Compound	Symmetry	System	Theory	Result
SnPtO4	#10	treated as non-magnetic	r2SCAN+rVV10	calculated electronic band gap 0.54 eV
Mn20Nb3C6	#225	double counting: fixed, bands: pbesol, kelvin: 600	PBEsol+DMFT at 600 K with a fixed double counting	proportion of states on the magnetic ions at the poorer edge of the DMFT band gap, defined as 0 if the gap is absent or set by a broad band 0.00 %
CeTiO4	C2/c	-	r2SCAN	theoretical density 5.80 g/cm3; cohesive energy of the solid 6.83 eV atom⁻¹
AlCeBO5	#14	-	r2SCAN	calculated electronic band gap 1.79 eV